Computed values

Q: What does r²SCAN give for CaBiF5 [#14]?
A: The ρ is 5.69 g/cc.

Task: estimate the r2SCAN+U result for RbFeF4 [#127].
Answer: ρ 3.89 g/cc

Q: What does r²SCAN give for CrPt6Zn [P4/mmm]?
A: The ρ is 18.1 g/cc.

Q: What does r²SCAN give for RbBeF3 [P212121]?
A: The ρ is 3.11 g/cc.

Q: What does r2SCAN+rVV10 give for NH4PO2F2 [Pnma]?
A: The ρ is 2.06 g/cc.

Q: What does r²SCAN give for CaMnN3 [Cmcm]?
A: The ρ is 3.61 g/cc.

Task: estimate the r²SCAN result for KTl2F7 [#65].
Answer: ρ 5.85 g/cc

Q: What does r²SCAN give for MgNH [#175]?
A: The ρ is 1.84 g/cc.

Q: What does r²SCAN give for La8Ga2Ti2O19 [#6]?
A: The ρ is 5.54 g/cc.

Task: estimate the r²SCAN result for SrAg2Sn2 [C2/m].
Answer: ρ 7.00 g/cc

Q: What does r²SCAN give for Pt2Ag2B [P4/mbm]?
A: The ρ is 13.4 g/cc.

Q: What does r²SCAN give for PuReB4 [#55]?
A: The ρ is 12.6 g/cc.